Computed values

Task: estimate the r2SCAN+rVV10 result for Hf₀.₉Lu₀.₁O₀.₇₈N₀.₇₈ glass (remark: a learned potential made the glass).
Answer: harmonic c_V at 500 K 0.283 J/(g K) and harmonic c_V at 600 K 0.293 J/(g K)

Q: What does r2SCAN+rVV10 give for amorphous Hf67Si26Zr7 oxide (remark: a learned potential made the glass)?
A: The average Z*(Hf) is 4.82 e, the average Z*(O) is -2.24 e, the average Z*(Si) is 3.51 e and the average Z*(Zr) is 4.87 e.

Task: estimate the r2SCAN+rVV10 result for (Al₂O₃)₀.₄₈₁(PbO)₀.₃₇(SiO₂)₀.₁₄₈ glass (remark: a learned potential made the glass).
Answer: average Z*(Al) 2.73 e, average Z*(O) -1.96 e, average Z*(Pb) 2.80 e and average Z*(Si) 3.16 e

Task: estimate the r2SCAN result for glassy Fe₆₉Co₁₅Ta₁₀Zr₆ (at.%) (remark: a learned potential made the glass).
Answer: harmonic c_V at 500 K 0.340 J/(g K) and harmonic c_V at 600 K 0.343 J/(g K)

Q: What does r2SCAN with HSE06's shift give for amorphous Hf77Ge9Ta9Si5 oxide (remark: a learned potential made the glass)?
A: The calculated optical band gap (Tauc) is 5.164 eV and the optical constant n at 633 nm is 2.049.

Task: estimate the r2SCAN+rVV10 result for (HfO₂)₀.₈₆₅(Ta₂O₅)₀.₀₈₁(ZrO₂)₀.₀₅₄ glass (remark: a learned potential made the glass; this method failed its lab check; its conductivities tend to be low).
Answer: κ_AF at 600 K 1.00 W/(m·K)

Task: estimate the HSE06 result for an interstitial chlorine atom (Clᵢ) in O₇₅W₂₅ glass (mean across sites) (remark: this method missed its lab check; a learned potential made the glass; only 3 of 6 sites gave a value).
Answer: vertical CTL (-1 → 0) vs. VBM 0.15 eV and E_C − E_t, vertical transition -1 → 0 3.53 eV

Task: estimate the r2SCAN+rVV10 result for (La₂O₃)₀.₆₁₃(BaO)₀.₂₉(HfO₂)₀.₀₉₇ glass (remark: a learned potential made the glass).
Answer: mass density 6.19 g/cc

Task: estimate the r2SCAN+rVV10 result for amorphous As28Ge21S30Te21 (remark: a learned potential made the glass).
Answer: mass density 4.202 g/cc, elastic modulus (E) 21.177 GPa, mean coordination number 2.700, mean bond length 2.430 Å and per-atom formation energy -0.058 eV per atom

Q: What does HSE06 give for rhenium substituting for aluminum (Re_Al) in O₆₀Al₄₀ glass (mean across sites) (remark: this method failed its lab check; a learned potential made the glass)?
A: The (0/-1) defect level above the top of the valence band is 4.44 eV and the (0/-1) defect level below the bottom of the conduction band is 1.02 eV.

Q: What does r2SCAN give for (Ga₂O₃)₀.₂₂₁(In₂O₃)₀.₂₀₇(SnO₂)₀.₃(ZnO)₀.₂₇₁ glass (remark: a learned potential made the glass)?
A: The DC dielectric constant is 13.580.

Q: What does r2SCAN+rVV10 give for amorphous Hf56Y34Ta10 oxide (remark: a learned potential made the glass)?
A: The mass density is 8.00 g/cc.

Q: What does r2SCAN+rVV10 give for (ZrO₂)₀.₇₈(Ta₂O₅)₀.₂₂ glass (remark: a learned potential made the glass)?
A: The average Z*(O) is -2.56 e, the average Z*(Ta) is 6.01 e and the average Z*(Zr) is 5.30 e.

Q: What does r2SCAN+rVV10 give for Ge₄₆Si₁₇Te₁₀Se₂₇ glass (at.%) (remark: a learned potential made the glass)?
A: The average Z*(Ge) is 0.94 e, the average Z*(Se) is -1.89 e, the average Z*(Si) is 1.31 e and the average Z*(Te) is -1.32 e.

Q: What does r2SCAN+rVV10 give for amorphous Zr53La24Hf23 oxide (remark: a learned potential made the glass)?
A: The mass density is 6.570 g/cc, the elastic modulus (E) is 129.055 GPa, the average cation CN is 6.642, the mean bond length is 2.227 Å and the per-atom formation energy is -3.714 eV per atom.

Task: estimate the r2SCAN+rVV10 result for (ZrO₂)₀.₄₀₄(HfO₂)₀.₂₉₅(TiO₂)₀.₂₀₈(La₂O₃)₀.₀₉₃ glass (remark: a learned potential made the glass).
Answer: average Z*(Hf) 5.05 e, average Z*(La) 4.39 e, average Z*(O) -2.56 e, average Z*(Ti) 4.69 e and average Z*(Zr) 5.09 e

Q: What does r2SCAN with HSE06's shift give for amorphous Zr42Ta34La24 oxide (remark: a learned potential made the glass)?
A: The calculated optical band gap (Tauc) is 5.021 eV and the optical constant n at 633 nm is 2.127.

Q: What does r2SCAN+rVV10 give for amorphous Si90Ba10 oxide (remark: a learned potential made the glass)?
A: The optical dielectric constant is 2.32 and the relative permittivity ε_r (static) is 5.20.

Task: estimate the r2SCAN+rVV10 result for (SiO₂)₀.₉₁₉(P₂O₅)₀.₀₈₁ glass (remark: a learned potential made the glass; the cells have voids; this method failed its lab check; its conductivities tend to be low).
Answer: κ_AF at 600 K 1.09 W/(m·K)

Q: What does r2SCAN give for glassy Co₈₀Ta₁₅Si₅ (at.%) (remark: a learned potential made the glass)?
A: The mass density is 10.572 g/cc, the mean coordination number is 12.58, the mean bond length is 2.569 Å and the per-atom formation energy is 0.018 eV per atom.

Task: estimate the r2SCAN+rVV10 result for Ag₁₅Si₂₁Te₅₆Se₈ glass (at.%) (remark: a learned potential made the glass).
Answer: harmonic c_V at 100 K 0.181 J/(g K), harmonic c_V at 150 K 0.208 J/(g K), harmonic c_V at 200 K 0.222 J/(g K), harmonic c_V at 250 K 0.231 J/(g K), harmonic c_V at 300 K 0.236 J/(g K) and harmonic c_V at 400 K 0.241 J/(g K)

Task: estimate the r2SCAN+rVV10 result for C₃₈H₂₄B₂₀N₁₈ glass (density 3.118 g/cm³) (remark: a learned potential made the glass; the glass is under strong stress; this method failed its lab check; its conductivities tend to be low).
Answer: κ_AF at 600 K 3.08 W/(m·K)

Q: What does r2SCAN+rVV10 give for amorphous Si81K13Ti6 oxide (remark: a learned potential made the glass; the cells have voids; this method failed its lab check; its conductivities tend to be low)?
A: The κ_AF at 600 K is 0.988 W/(m·K).

Q: What does HSE06 give for phosphorus substituting for silicon (P_Si) in N₅₇.₁₄Si₄₂.₈₆ glass (mean across sites) (remark: this method failed its lab check in oxides; a learned potential made the glass; only 3 of 6 sites gave a value)?
A: The effective Hubbard U in charge state 0 is -0.60 eV.

Task: estimate the r2SCAN+rVV10 result for (SnO₂)₀.₆₉₁(Al₂O₃)₀.₂₁₂(ZnO)₀.₀₉₇ glass (remark: a learned potential made the glass).
Answer: k_min(300 K) in the Cahill-Pohl model 1.1 W/(m·K), high-temperature amorphous limit of thermal conductivity (Cahill–Pohl) 1.3 W/(m·K), longitudinal sound speed c_L 6.03 km/s and transverse sound velocity 3.21 km/s

Task: estimate the r2SCAN+rVV10 result for (HfO₂)₀.₇₇₇(SiO₂)₀.₀₉₃(ZrO₂)₀.₀₉₃(Ta₂O₅)₀.₀₃₆ glass (remark: a learned potential made the glass).
Answer: mass density 8.461 g/cc, elastic modulus (E) 141.112 GPa, average cation CN 6.195, mean bond length 2.075 Å and per-atom formation energy -3.598 eV per atom

Task: estimate the HSE06 result for an interstitial cobalt atom (Coᵢ) in O₆₆.₆₇Hf₃₃.₃₃ glass (mean across sites) (remark: this method missed its lab check; a learned potential made the glass; only 1 of 5 sites gave a value).
Answer: vertical CTL (+3 → +4) vs. VBM -0.80 eV and E_C − E_t, vertical transition +3 → +4 6.35 eV

Task: estimate the r2SCAN+rVV10 result for Ge₃₈As₂₉Se₃₃ glass (at.%) (remark: a learned potential made the glass; this method failed its lab check; its conductivities tend to be low).
Answer: κ_AF at 600 K 0.201 W/(m·K)

Task: estimate the r2SCAN+rVV10 result for (SiO₂)₀.₈₀₂(B₂O₃)₀.₁₉₈ glass (remark: a learned potential made the glass).
Answer: average Z*(B) 2.21 e, average Z*(O) -1.57 e and average Z*(Si) 3.25 e

Task: estimate the r2SCAN result for amorphous Ta69Ti21Zr10 (remark: a learned potential made the glass; some cells are partly ordered).
Answer: Kubo-Greenwood dc resistivity at T = 300 K 146 micro-ohm cm

Q: What does r2SCAN+rVV10 give for As₄₂Te₂₃Se₃₅ glass (at.%) (remark: a learned potential made the glass; this method failed its lab check; its conductivities tend to be low)?
A: The κ_AF at 600 K is 0.143 W/(m·K).

Q: What does r2SCAN+rVV10 give for Al₀.₅Si₀.₂₄Zr₀.₁₄Hf₀.₁₂O₁.₅₂₄N₀.₁₅₁ glass (remark: a learned potential made the glass)?
A: The harmonic c_V at 500 K is 0.688 J/(g K) and the harmonic c_V at 600 K is 0.723 J/(g K).